Crystal & Space group & System & Theory & Remark & Result \\
\hline
reaction TiBr4* → TiBr3* + Br* on Al-terminated γ-TiAl(110) precovered with 6.6 C2H5 per nm² & - & surface cell area 1.37 nm² & RPBE//rev-vdW-DF2 & the barrier may be too high, as the path starts above the reactants' lowest state; the surface itself rearranges; may include the slab's own magnetism; the layer rearranges into a higher form than its reference, and a lower one may exist; may include a further rebuilding of the surface; it binds differently on the clean surface & TS energy shift, covered minus clean surface, gas-referenced 4.10 eV \\
amorphous Ga-Zn oxide (Ga:Zn = 1:5) & - & O atom (bonded to 4 Zn; 3.21 Å from the defect) at an O vacancy holding two H (charge +2; as one H on metal and a hydroxyl; the missing O was bonded to 1 Ga and 3 Zn; nearest metals Ga at 1.8 Å, Zn at 1.9 Å, Zn at 2.5 Å, Ga at 3.2 Å and Zn at 3.2 Å) & HSE06 on r²SCAN geometries & such values missed their lab check; a learned potential made the glass & ¹⁷O quadrupole coupling C_Q (eQV_zz/h) -0.99 MHz \\
3C-SiC & F-43m & $\mathrm{Co_{Si}}$ center, neutral charge state, 1 unpaired electron, defect concentration 1 × 10²⁰ cm⁻³ & r²SCAN + T-matrix and Boltzmann transport & this method missed its lab check; leaves out scattering by the defect's spin or reorientation; rough, as its spin state depends on the k-points; rough, as a distortion around the defect is nearly unstable & lattice thermal conductivity κ$_L$ at 300 K in the mass-only approximation for defect scattering 310 W/m·K; κ$_{lat}$ at 300 K with the defect modeled as a pure force-constant perturbation 108 W/m·K \\
zircon-type HfSiO$_4$ & - & nearest-neighbor $\mathrm{La_{Hf}}$–$\mathrm{La_{Hf}}$ pair, charge 0, spin 1, about C1 symmetry, nucleus: O with 1 Si at 1.65 Å and 1 Hf at 2.09 Å, with the most spin & hybrid DFT (HSE06) & the defect's images may have set the spin's place & net p-electron spin within the atom's projector augmented-wave sphere 0.484 electrons \\
θ-Al$_2$O$_3$ & - & nearest-neighbor $\mathrm{Vac_{O}}$–$\mathrm{Si_{Al}}$ pair, C1-symmetric defect at the 3-fold O site, q = +1 & HSE06 at r²SCAN's lattice & - & average distance between the defect Si atom and 3 neighboring O atoms 1.697 Å \\
isolated h-BN monolayer & - & one impact of a neutral 35 eV Ar atom, polar angle 0°, aim 0.1 Å from highest B, trajectory clearing a top B by 0.10 Å and a top N by 1.38 Å, T$_{slab}$ = 0 K, depth origin at the host's highest atom, positive downward & r²SCAN molecular dynamics & one trajectory, not a mean & projectile depth at 65.9 fs -0.68 Å; projectile depth at 107.3 fs -1.22 Å; projectile depth at 134.6 fs -1.84 Å \\
bare (-111) surface of monoclinic ZrO$_2$ & - & surface Zr atom (bonded to 6 O, and to Br of the adsorbate; 1.3 Å below the adsorbate-free surface's top heavy atom; one of 3 alike) beside reacted SiBr4 (split into Br3Si (on O and Zr) and Br (on Zr)), coverage 0.75 × 10¹⁴ cm⁻² & r²SCAN ΔSCF on r²SCAN+rVV10 geometries & its lab check passed, but had no case like this; other products may be lower; less sure for a transition metal in a compound & binding energy offset of the zirconium 3d5/2 photoemission peak from the substrate's own peak -0.03 eV; initial-state contribution to the substrate-referenced zirconium 3d5/2 binding-energy shift 0.01 eV; Zr 3d5/2 final-state shift vs. the substrate line -0.04 eV \\
decomposition of surface-bound CH$_3$C(CH$_2$)O to surface-bound CH$_2$C(CH$_2$)O and hydrogen adatom on Pt(111) & - & - & harmonic transition-state theory on r²SCAN+rVV10//rev-vdW-DF2 & the same calculation in rev-vdW-DF2 missed its lab check on barriers & lg(k$_{fwd}$/s⁻¹) at 200 °C 7.0; lg(k$_{fwd}$/s⁻¹) at 300 °C 7.9; lg(k$_{fwd}$/s⁻¹) at 400 °C 8.5; log10(k$_{rev}$/s⁻¹) at 300 °C, per site at unit coverages 3.9 \\
α-cristobalite SiO2(101) with 4.9 single silanols per nm² & - & reaction O-SbCl2* + Se(SiMe3)2 → O-SbCl(Se(SiMe3))* + SiMe3Cl (ligand swap with a co-reactant; following O-H* + SbCl3 → O-SbCl2* + HCl; the grafted Sb is bonded to one O of the surface), 1.63 nm² cell & transition-state theory on r²SCAN+rVV10 & not checked against measurements; a higher saddle may lie on the way & base-10 logarithm of the rate constant (s⁻¹) at 100 °C, with the adsorbed state as the initial state -4.5; base-10 logarithm of the rate constant (s⁻¹) at 200 °C, with the adsorbed state as the initial state -1.1; base-10 logarithm of the rate constant (s⁻¹) at 300 °C, with the adsorbed state as the initial state 1.1; base-10 logarithm of the rate constant (s⁻¹) at 400 °C, with the adsorbed state as the initial state 2.6 \\
near-interface V_Si at SiO$_2$/relaxed Si$_{0.5}$Ge$_{0.5}$(001) & - & 4.9 Å into Si$_{0.5}$Ge$_{0.5}$ from interface 2, local environment 2 Ge + 2 Si & hybrid DFT (HSE06) & one site in one model; this method missed its lab check & isotropic 73Ge hyperfine parameter at the most spin-polarized atom in charge state -1 -167.2 MHz \\
N vacancy near the SiO$_2$/polar-Al$_{0.25}$Ga$_{0.75}$N interfaces & - & 5.9 Å into the Al0.25Ga0.75N from interface 2, the N face, (000-1), of Al0.25Ga0.75N against SiO2, at a site bonded to 2 Al + 2 Ga, Fermi level at the VBM of Al0.25Ga0.75N, against N2 molecules & hybrid DFT (HSE06) & one site in one model; not checked against measurements & formation energy (q = +1) 1.65 eV; formation energy (q = 0) 4.93 eV; formation energy (q = -1) 8.37 eV \\
amorphous form of ZrF$_4$ & - & reaction Zr(PMe3)2* + 4 F* → Zr vacancy + ZrF4(PMe3)2(g) at a top Zr atom (originally bonded to 6 F), 1.39 nm² surface cell & ωB97M-V//r²SCAN+rVV10 & not checked against measurements; a state may be metastable; one site of one small amorphous model & etch product desorption energy 3.79 eV \\
elementary step SiH$_2$N(CH$_3$)$_2$* → N(CH$_3$)$_2$* + SiH$_2$* on CoSi$_2$(110) with mixed Co/Si termination & - & - & rev-vdW-DF2 & the saddle has no imaginary mode on a rigid slab; the barrier may be too low, as DFT didn't follow the whole path & stretched N-Si bond length in the TS geometry (bond breaking) 3.12 Å; total net Bader charge of the adsorbed species in the TS geometry -0.49 e; zero-point vibrational energy correction to the forward reaction barrier -0.08 eV \\
amorphous Zn2SiO4 & - & reaction Zn-O + CH3OH → Zn-OCH3 + H-O of one molecule with one Zn-O bond, at one 2.11 Å bond picked as typical, with the attacked Zn bonded to 4 O, and the leaving O to 1 Si and 3 Zn at angles of 83°, 85° and 125° to the bond, with the molecule beside it, before it reacts & r²SCAN+rVV10 & a learned potential made the glass; other bonds change too & partial charge of the attacked zinc from Bader analysis 1.41 e; Bader charge of the leaving oxygen -1.50 e; Bader charge on the O atom of the molecule -1.24 e; q$_{Bader}$(transferred H) 0.67 e \\
NiSi2 & Fm-3m & added Si atom, having taken the site of one Ni, which it pushed off & r²SCAN + dilute-defect thermodynamics & not checked against measurements; the real crystal may never be dilute in its defects & low-T effective defect formation energy, E$_f$^eff, for the on-stoichiometry crystal 4.07 eV \\
reconstructed bare monoclinic HfO$_2$(001) with O then replaced by 2 Cl at 2.8 per nm² & - & recoil ejection of HfCl2 from the surface, 11.56 eV recoil along the outward surface normal applied to HfCl$_2$ as a unit, bridging ligands included, 3 Hf-O and 2 Cl-Hf surface bonds, Hf 2.27 Å beneath the topmost atom, 1.06 nm² supercell, T = 0 K, single MD trajectory, fragment taken as the kicked atoms with any ligands carried along, less any that detached & r²SCAN molecular dynamics & may be off, as the trajectory didn't conserve energy well & rise of the leaving fragment at t = 245.04 fs 3.51 Å; rise of the leaving fragment at t = 317.03 fs 4.00 Å \\
the reaction Ta(CH3O)5* + H* → Ta(CH3O)4* + CH3OH* on N-terminated ε-TaN(10-11) & - & - & RPBE//rev-vdW-DF2 & the saddle is only one stage's, and another may be higher; DFT didn't follow the whole path & activation energy relative to the separately adsorbed reactants 1.73 eV \\
Rh(111) (clean surface) & - & C atom (in C4CrO4; bonded to O and Cr, and to Rh of the surface; C-O 1.21 Å, C-Cr 1.90 Å, C-surface Rh 2.10 Å) of reacted Cr(CO)6 (split into C4CrO4 (on Rh) and 2 × CO (on Rh)), coverage 1.01 × 10¹⁴ cm⁻² & r²SCAN+rVV10 & other products may be lower & height along the surface normal, measured from the adsorbate-free slab's topmost heavy atom 1.9 Å \\
HfSiO4 on Si(001) & - & Si atom (bonded to 1 O at 1.67 Å, 2 Si at 2.36 to 2.37 Å and 1 Hf at 2.79 Å; 1.3 Å from the defect's centre; 0.4 Å into the Si from the interface) at an O vacancy (charge 0; 0.4 Å into the amorphous HfSiO4 from the interface) in a stack & r²SCAN ΔSCF on HSE06 geometries & atoms' shifts narrowly missed their lab check; one small model of the interface; the frozen core made Si's shifts 12% too large in test molecules & Si 2p core-level shift (CLS) referenced to the same atom in the defect-free cell -1.07 eV \\
HfZrO$_4$ & Pc & $\mathrm{Al_{Hf}}$ center, net spin moment: 1 μB for charge 0, 0 μB for charge -1 & HSE06 + one-dimensional multiphonon theory & the same atoms are lower as another defect; the host also self-traps holes; from an extrapolated curve; near or past the s-wave limit, so it only shows fast capture; such values missed their lab check badly, and real capture can be far faster & direct non-radiative multiphonon capture cross-section for holes at 300 K, defect initially in charge state -1 2.2e-13 cm²; direct non-radiative multiphonon capture cross-section for holes at 150 K, defect initially in charge state -1 4.7e-13 cm²; direct non-radiative multiphonon capture cross-section for holes at 450 K, defect initially in charge state -1 1.4e-13 cm²; hole capture coefficient C$_p$ at 300 K by direct multiphonon capture, initial charge state -1 1.6e-06 cm³/s; activation energy of the hole capture cross section near 300 K for charge state -1 -0.03 eV \\
antipolar orthorhombic (Pbca) ZrO2 with Ge on 6.25% of the cation sites and Ce on 6.25% of the cation sites & - & stress-free, one quasi-random Zr28Ge2Ce2O64 cell & HSE06 on r²SCAN+rVV10 geometries & not checked against measurements & energy referenced to the polar Pca21 structure 28.4 meV per formula unit \\
Mo in place of one Ru atom 4.2 Å below the Al/Ru-terminated RuAl(110) surface & - & - & rev-vdW-DF2 & this method missed its lab check on pure metals & substitutional formation energy E$_{form}$ (Mo supplied by solid molybdenum, Ru removed to solid ruthenium) 1.09 eV \\
breaking of the Si-O bond in a cluster model of SiO$_2$, Si(OH)F$_2$-OSiH$_3$, on reaction with OH⁻ in the aqueous phase & - & explicit solvation by 2 further H2O, 1 mol dm⁻³ etchant, by an associative mechanism & r²SCAN-D4/SMD//B3LYP-D4 & this method missed its lab check & ΔG(separated reactants → reactant complex) at 25 °C -48.5 kJ mol⁻¹; Gibbs free energy of the first transition state (Si-O bond formation and 2 H transfers) relative to the separated reactants at 25 °C -1.1 kJ mol⁻¹; Gibbs free energy of the intermediate (adduct) relative to the separated reactants at 25 °C -65.7 kJ mol⁻¹; ΔG of TS2 vs. separated reactants (Si–O cleavage, 25 °C) -20.8 kJ mol⁻¹; Gibbs energy ΔG of the post-reactive complex relative to the reactants at infinite separation (25 °C) -56.3 kJ mol⁻¹ \\
N vacancy with added F near the Al$_2$O$_3$/GaN(0001) interface & - & in the GaN, 4.1 Å away from interface 1 with Al$_2$O$_3$, gallium face (0001) & hybrid DFT (HSE06) & one site in one model & total spin magnetic moment (q = +1) 1 μ_B; minimum bond length at the F atom (F–Ga bond), charge state +1 2.028 Å; IAO atomic charge of F for the defect in charge state +1 -0.43 e; largest atomic Hirshfeld spin population, on Ga, charge state +1 0.31 μ_B \\